DFT results

When tetragonal SnPbSi6 (P-42m) is calculated with GFN1-xTB (tight binding), the C44 is 33.16 GPa, the Poisson's ratio (Voigt–Reuss–Hill average) is 0.326, the v_L (polycrystal) is 5.212 km/s, the isotropic aggregate V_S is 2.651 km/s and the Θ_D (elastic) is 301.7 K.